Computed values

| Compound | Case | Functional | Remark | Result |
|---|---|---|---|---|
| substitutional Sb at a site 1.8 Å below the Cu(100) surface | - | rev-vdW-DF2 | metastable, as a structure with a displaced host atom lies lower | height of Sb relative to the top atomic plane of the clean surface -1.62 Å; off-centre displacement of the antimony atom 0.13 Å; shortest Sb–Cu distance 2.62 Å; Bader net atomic charge Q(Sb) 0.20 e; maximum host-atom displacement 0.24 Å |
| substitutional Sb at a site 4.3 Å below the Rh(111) surface | - | rev-vdW-DF2 | - | height of Sb relative to the top atomic plane of the clean surface -4.32 Å; off-centre displacement of the antimony atom 0.02 Å; shortest Sb–Rh distance 2.71 Å; Bader net atomic charge Q(Sb) 0.74 e; maximum host-atom displacement 0.10 Å |
| one antimony atom incorporated on the molybdenum sublattice of Mo$_{3}$Si at 4.1 Å below the silicon-terminated (110) face | - | rev-vdW-DF2 | - | height of Sb relative to the top atomic plane of the clean surface -4.04 Å; off-centre displacement of the antimony atom 0.07 Å; shortest Sb–Mo distance 2.51 Å; shortest Sb–Si distance 2.82 Å; Bader net atomic charge Q(Sb) -0.03 e; maximum host-atom displacement 0.13 Å |
| antimony replacing one silicon atom in the topmost atomic plane of the nickel/silicon-terminated (111) surface of NiSi | axes b < a < c | rev-vdW-DF2 | - | height of Sb relative to the top atomic plane of the clean surface 0.52 Å; off-centre displacement of the antimony atom 0.57 Å; shortest Sb–Ni distance 2.57 Å; shortest Sb–Si distance 2.85 Å; Bader net atomic charge Q(Sb) 0.26 e; maximum host-atom displacement 0.07 Å |
| Sb substituting for one Al atom at a depth of 2.3 Å in Al-terminated θ-CuAl$_{2}$(001) | - | rev-vdW-DF2 | - | height of Sb relative to the top atomic plane of the clean surface -2.16 Å; off-centre displacement of the antimony atom 0.16 Å; shortest Sb–Cu distance 2.67 Å; shortest Sb–Al distance 2.77 Å; Bader net atomic charge Q(Sb) -0.53 e; maximum host-atom displacement 0.41 Å |
| one antimony atom incorporated on the ruthenium sublattice of RuAl at 1.3 Å below the aluminum-terminated (100) face | - | rev-vdW-DF2 | metastable, as the impurity lies over 1 eV lower away from the site | height of Sb relative to the top atomic plane of the clean surface -1.43 Å; off-centre displacement of the antimony atom 0.18 Å; shortest Sb–Ru distance 2.73 Å; shortest Sb–Al distance 2.75 Å; Bader net atomic charge Q(Sb) -0.64 e; maximum host-atom displacement 0.36 Å |
| substitutional Sb at a site 2.3 Å below the Pt(111) surface | - | rev-vdW-DF2 | - | height of Sb relative to the top atomic plane of the clean surface -2.07 Å; off-centre displacement of the antimony atom 0.23 Å; shortest Sb–Pt distance 2.74 Å; Bader net atomic charge Q(Sb) 1.11 e; maximum host-atom displacement 0.13 Å |
| Sb in place of one Si atom 3.1 Å below the Si-terminated C54-TiSi2(111) surface | axes a < b < c | rev-vdW-DF2 | the clean surface is partly reconstructed | height of Sb relative to the top atomic plane of the clean surface -3.04 Å; off-centre displacement of the antimony atom 0.08 Å; shortest Sb–Ti distance 2.65 Å; shortest Sb–Si distance 2.67 Å; Bader net atomic charge Q(Sb) -0.48 e; maximum host-atom displacement 0.33 Å |
| Sb in place of one Co atom in the top plane of the ferromagnetic Co(0001) surface | - | rev-vdW-DF2 | - | height of Sb relative to the top atomic plane of the clean surface 0.69 Å; off-centre displacement of the antimony atom 0.69 Å; shortest Sb–Co distance 2.62 Å; Bader net atomic charge Q(Sb) 0.03 e; change in the slab's magnetic moment -2.2 μB; maximum host-atom displacement 0.06 Å |
| Sb in place of one Ta atom 4.6 Å below the Ta(110) surface | - | rev-vdW-DF2 | - | height of Sb relative to the top atomic plane of the clean surface -4.57 Å; off-centre displacement of the antimony atom 0.01 Å; shortest Sb–Ta distance 2.93 Å; Bader net atomic charge Q(Sb) -0.81 e; maximum host-atom displacement 0.11 Å |
| Ru/Si-terminated RuSi(110) (CsCl structure) with one Si atom at a depth of 2.1 Å replaced by Sb | - | rev-vdW-DF2 | - | height of Sb relative to the top atomic plane of the clean surface -2.06 Å; off-centre displacement of the antimony atom 0.05 Å; shortest Sb–Ru distance 2.54 Å; shortest Sb–Si distance 2.98 Å; Bader net atomic charge Q(Sb) 0.71 e; maximum host-atom displacement 0.18 Å |
| single Sb_Ir defect on a site 4.6 Å under the stepped (211) surface of Ir | - | rev-vdW-DF2 | - | height of Sb relative to the top atomic plane of the clean surface -4.57 Å; off-centre displacement of the antimony atom 0.02 Å; shortest Sb–Ir distance 2.76 Å; Bader net atomic charge Q(Sb) 0.94 e; maximum host-atom displacement 0.07 Å |